Computed values

We ran GGA-PBEsol on the band of the symmetric Hf-Cl stretch of Cl bonded to Hf (one mode per cell) at the reacting site after the step O-H* + HfCl4 → O-HfCl3* + HCl on dried amorphous SiO2 surface exposing strained silicon atoms and bearing 1.4 free OH groups per square nanometer (1.5 nm² supercell) (remark: not checked against measurements; one small patch, and a learned potential made the glass; the product may have lower forms) and found that its IR intensity per cell with the field normal to the surface is 2.1 km/mol.

When the second transition state in the aqueous cleavage of the Si-O bond of Si(OSiH3)2F-OSiH3 (a cluster model of SiO2) by HF with acetic acid (3 further explicit waters, etchant at 1 mol/L, its parts already together, associative path; at this point: H transfer) is calculated with B3LYP-D4/C-PCM, the interatomic distance r(Si-O) for the bond to the departing group is 1.844 Å and the abs(ν_imag) is 525 cm^-1.

When an interstitial In in fluorinated silica glass (SiOF) containing 7% F (charge state q = 0, lowest-energy site per supercell, averaged over supercells) is calculated with HSE06 on r2SCAN geometries (remark: not checked against measurements; the glass is a bond-switching model), the solution energy (atomic In reference) is 0.12 eV.

We ran ωB97M-V//ωB97X-D3(BJ) on gaseous Ru(Me-amd)⁻ (quintet, anion of: (N,N'-dimethylacetamidinato)ruthenium) (remark: the singlet is spin-contaminated, so the true gap may differ much) and found that its spin-splitting energy E_singlet − E_quintet (no ZPE) is 0.42 eV.

We ran LAK on r2SCAN geometries on an O atom (bonded to 1 In and 2 Ga; 3.58 Å from the defect) at an O vacancy (charge 0; the missing O was bonded to 2 Ga and 1 Zn; nearest metals Ga at 1.7 Å, Ga at 1.8 Å, Zn at 1.9 Å, Zn at 2.9 Å and Zn at 3.6 Å) in amorphous InGaZnO4 with a low mass density of 5.24 g cm⁻³ (remark: such values missed their lab check; a learned potential made the glass) and found that its ¹⁷O NMR quadrupolar coupling parameter C_Q is 5.83 MHz.

When heavily aluminum-doped 4H-SiC (P6_3mc) with 1.56% silicon-site substitution (7.6×10²⁰ cm⁻³) (neutral dopant in a periodic supercell, hexagonal site with 4 C neighbors, undoped r2SCAN lattice parameters, 3m site symmetry, without SOC) is calculated with TASK on r2SCAN geometries (remark: the same calculation in HSE06 missed its lab check; another form is close in energy, and other methods may prefer it), the calculated shift in bandgap energy from the undoped to the doped crystal (host-like band edges) is -0.023 eV.

When a substrate-free layer, 2.4 nm thick, parallel to the (110) plane of cubic CoAl (space group Pm-3m) (12 monolayers) is calculated with GGA-PBEsol, the electronic density of states at the Fermi energy, N(EF) is 0.379 states/(eV atom).

We ran RPBE//rev-vdW-DF2 on the reaction CH3C(O)CHC(CH2)O* → CH2C(O)CHC(CH2)O* + H* on Rh(211) and found that its ETS − EIS, with the adsorbed reactant as initial state is 0.84 eV.

We ran ωB97X-D3(BJ) on gaseous MoO(SiH3O)(SiH3)Br2 and found that its electric dipole moment is 1.85 D.

When the reaction Se-Se + HF → Se-F + H-Se of one molecule with one Se-Se bond in GeSe2 in non-crystalline form (for the bond with the lowest-energy transition state found) is calculated with rev-vdW-DF2 on r2SCAN+rVV10 geometries (remark: barely checked against measurements; a learned potential made the glass; probably about 0.2 eV too low, to judge by coupled cluster on molecules), the activation energy relative to the molecule's lowest-energy state next to the bond is 1.32 eV.

We ran ωB97M-V//PBE0-D3(BJ) on the gas-phase reaction Ta(NMe2)5 + H2S → Ta(NMe2)4(SH) + HNMe2 (remark: not checked against measurements) and found that its ΔrH(298 K) is -39.1 kJ/mol, its reaction free energy at 298 K and 1 bar is -49 kJ/mol, its reaction free energy at 500 K and 1 bar is -55 kJ/mol and its reaction free energy at 700 K and 1 bar is -60 kJ/mol.

We ran r2SCAN ΔSCF on HSE06 geometries on a Si atom (bonded to 3 O at 1.63 to 1.64 Å and 1 Si at 2.30 Å; 1.4 Å from the defect's centre; 3.8 Å into the amorphous SiO2 from the interface) at an O vacancy (charge 0; 3.5 Å into the amorphous SiO2 from the interface) in a stack of monoclinic HfO2(001) on amorphous SiO2 (remark: atoms' shifts narrowly missed their lab check; one small model of the interface; the frozen core made Si's shifts 12% too large in test molecules) and found that its EB(Si 2p, with defect) − EB(Si 2p, same atom without defect) is -0.69 eV.

When a Ga atom (neighbours O at 1.82, 1.84, 1.85 and 1.90 Å; nearest metal Zn at 3.17 Å; 4.66 Å from the defect) at an O vacancy (charge +1; the missing O was bonded to 2 Ga and 1 Zn; nearest metals Zn at 1.8 Å, Ga at 1.8 Å, Ga at 2.9 Å, Ga at 3.2 Å and Ga at 3.2 Å) in amorphous In-Ga-Zn oxide (In:Ga:Zn = 1:2:1) is calculated with r²SCAN (remark: a learned potential made the glass; this form is never the stable one in HSE06), the l = 0 component of the spin population in the atom's PAW augmentation sphere is 0.002 electrons, the α minus β p-electron population in the atom's PAW sphere is 0.002 electrons and the local d spin magnetization in the PAW sphere is 0.001 electrons.

We ran PBE0-D3(BJ) on r2SCAN+rVV10 geometries on the reaction P-O + NH3 → P-NH2 + H-O of one molecule with one P-O bond in B/P co-doped amorphous silica (3 B and 2 P per 14 Si, Si28B6P4O75 supercell) (lowest of all such bonds tested) (remark: the same calculation in r2SCAN+rVV10 missed its lab check on reaction energies; the glass is a bond-switching model) and found that its energy of reaction from the separated gas molecule and glass, negative when energetically favored is -0.66 eV.

When the etch step (*Ge)2(*GeH)GeH + HF(g) → (*Ge)(*GeH)GeHF + *GeH (HF breaking the Ge-Ge back bond) on (2×1)-reconstructed Ge(100) surface with each dimer atom capped by a single H (1.28 nm² supercell) is calculated with r2SCAN+rVV10, the Ge-F distance at the transition state (a bond that the reaction forms) is 2.06 Å, the Ge-H distance at the transition state (a bond that the reaction forms) is 1.87 Å, the scissile F–H bond length in the transition structure is 1.09 Å, the TS bond distance of the Ge–Ge bond cleaved in the reaction is 3.16 Å and the lower bound on the imaginary frequency of the transition state is 388 cm^-1.

We ran r2SCAN+rVV10 on the reaction [C4H4N]* + Hf(NMe2)4 → NMe2* + [C4H4N]Hf(NMe2)3 (Hf(NMe2)4 = tetrakis(dimethylamido)hafnium) at a full inhibitor layer of pyrrole (bound by pyrrole + OH* → C4H4N* + H2O; 3.3 per nm²) on a-HfO2 with an OH site density of 6.7 sites/nm² (1.19 nm² surface unit cell) (remark: not checked against measurements; from a constrained structure, not a true saddle; one patch of a glass that a learned potential made; the constraint may raise the top) and found that its transition-state energy referenced to the reactants at infinite separation is 0.39 eV and its activation energy Ea referenced to the adsorbed state is 1.37 eV.

We ran ωB97M-V//ωB97X-D3(BJ) on gaseous SiBr2I2 (name: dibromodiiodosilane) and found that its vertical IP is 9.65 eV.

When tetragonal PtPb4 (space group P4/nbm) (cell and coordinates from the r²SCAN meta-GGA) is calculated with LAK + Boltzmann transport with a constant mean free path (remark: not checked against measurements), the Δρ⊥/ρ0 (orbital, averaged over three axes, Bλ = 100 T·nm) is 5.2 %, the Δρ⊥/ρ0 (orbital, averaged over three axes, Bλ = 1000 T·nm) is 100 %, the three-axis-averaged longitudinal orbital magnetoresistance at Bλ = 100 T·nm is 2.7 % and the three-axis-averaged longitudinal orbital magnetoresistance at Bλ = 1000 T·nm is 32 %.

We ran HSE06 on r2SCAN geometries on an O atom (bonded to 1 Ga and 2 Zn; to 1 Ga and 3 Zn without the defect; 3.48 Å from the defect) at interstitial H (charge -1; as a hydroxyl; nearest metals Ga at 2.3 Å, Zn at 2.3 Å, Zn at 2.4 Å, Zn at 2.6 Å and Zn at 2.7 Å) in amorphous Ga-Zn mixed oxide with a molar Ga-to-Zn ratio of 1:2 (remark: such values missed their lab check; a learned potential made the glass; metals trap two of the electrons, and in HSE06 such forms are almost never as stable as charge +1; includes a lasting rearrangement of the glass) and found that its ¹⁷O NMR quadrupolar coupling parameter C_Q is 5.04 MHz.

We ran r²SCAN on an O atom (bonded to 2 In and 1 Ga at 1.84 to 2.17 Å) in amorphous 2:2:1 indium-gallium-zinc oxide (quenched structure 4, no defects) (remark: such values missed their lab check; a learned potential made the glass) and found that its ¹⁷O NMR quadrupolar coupling parameter C_Q is 4.38 MHz and its electric-field-gradient (EFG) asymmetry η is 0.36.

We ran CCSD(T)//ωB97X-D3(BJ) on dissociative electron capture by gaseous GeOCl2 to give GeCl2 + O⁻ (remark: not checked against measurements) and found that its thermodynamic energy threshold E_thr at 0 K is 2.03 eV.

We ran RPBE on r2SCAN+rVV10 geometries on isolated Ta atom on defective free-standing ML 1H-MoSe2 (one V_Se, upper Se sublayer) (remark: the same calculation in r2SCAN+rVV10 missed its lab check) and found that its binding energy at the global-minimum site with respect to the free atom, positive if bound is 5.37 eV and its ΔE at the most stable site, relative to an adatom on the defect-free sheet is -3.67 eV.

We ran HSE06 on r2SCAN geometries on a Zn atom (bonded to 4 O; 3.56 Å from the defect) at interstitial H (charge -1; as a hydroxyl; nearest metals Zn at 2.4 Å, Zn at 2.5 Å, In at 2.7 Å, Zn at 2.9 Å and Zn at 3.3 Å) in amorphous In-Ga-Zn oxide (In:Ga:Zn = 5:1:6) (remark: such values missed their lab check; a learned potential made the glass; it may ionize in a larger cell; metals trap two of the electrons, and in HSE06 such forms are almost never as stable as charge +1) and found that its ⁶⁷Zn quadrupole coupling constant (C_Q) is 23.5 MHz.

We ran r2SCAN+rVV10 on 2D GeS (monolayer, SnS prototype) (at +1% biaxial strain, uniform polarization reversal at fixed lattice, s is the path length over all atoms) (remark: not checked against measurements) and found that its off-centre displacement of the metal atoms along the armchair axis at s = 0.23 Å is 0.60 Å, its off-centre displacement of the metal atoms along the armchair axis at s = 0.47 Å is 0.44 Å, its off-centre displacement of the metal atoms along the armchair axis at s = 0.72 Å is 0.27 Å, its off-centre displacement of the metal atoms along the armchair axis at s = 1.21 Å is 0.02 Å and its off-centre displacement of the metal atoms along the armchair axis at s = 1.57 Å is 0.00 Å.